First-principles data

Task: estimate the ωB97M-V/SMD//B3LYP-D4 result for aqueous HO$_{2}$⁻ oxidation of Si–H in SiH$_{2}$(NH$_{2}$)-H, a hydrogen-rich nitride or polysilazane cluster model (3 extra explicit H2O, [etchant] = 1 M, multistep oxidation pathway) (remark: this method missed its lab check).
Answer: Gibbs free energy of the product complex relative to the separated reactants at 25 °C -440.2 kJ/mol

Q: What does r²SCAN-D4/SMD//B3LYP-D4 give for the reaction Si(SiH$_{3}$)(OH)$_{2}$-SiH$_{3}$ + OH⁻ (Si-Si cleavage, aqueous, Si cluster model) (no added explicit waters, c(etchant) = 1 mol dm⁻³, via an associative pathway) (remark: this method missed its lab check; with so few waters the separated reactants lie too high, so the etchant seems too reactive)?
A: The Gibbs free energy of the product complex relative to the separated reactants at 25 °C is -156.1 kJ/mol.

Task: estimate the LC-ωPBE-D3(BJ)/SMD//B3LYP-D4 result for aqueous-phase water attack on the phosphosilicate glass (PSG) model cluster PO(OH)$_{2}$-OSi(OH)$_{3}$ with rupture of the P–O bond (3 additional explicit water molecules, pure water, associative mechanism) (remark: this method missed its lab check).
Answer: Gibbs free energy of the product complex relative to the separated reactants at 25 °C -12.6 kJ/mol

Task: estimate the PBE0-D3(BJ)/SMD//B3LYP-D4 result for NH$_{3}$-mediated hydrolytic cleavage of the Si–Si bond of the silicon model cluster SiHF$_{2}$-SiH$_{3}$ in water (extra explicit waters: 3, etchant: 1 M, mechanism: associative) (remark: this method missed its lab check).
Answer: Gibbs free energy of the product complex relative to the separated reactants at 25 °C -120.4 kJ/mol